Q: What does MACE-MPA-0 (machine-learned potential) give for tetragonal magnesium zinc oxide (MgZn3O4) (P-4m2)?
A: The volume is 12.4 Å³ per atom.

Task: estimate the HSE12s result for tetragonal Ta-Nb-Al compound TaNbAl (I4mm).
Answer: density of states within about 0.2 eV of the Fermi level 0.839 states/eV per atom and mean Fermi velocity 3.221 10⁵ m/s

Q: What does DFT-HSE06 give for rhombohedral Ba-Ag-Sn compound BaAg2Sn (R-3m) (remark: without LO-TO splitting)?
A: The top optical phonon is 140 cm⁻¹.

Task: estimate the DFT-PBEsol result for monoclinic Pt-Ni compound Pt3Ni2 (C2/m) (on the lattice of Rh3Ni2).
Answer: calculated band gap 0.00 eV